| Formula | Symmetry | Method | Cell volume per atom [Å³/atom] |
|---|---|---|---|
| SrCaTi2O6 | P4/mmm | rigid-ion Morse (force field) | 12 |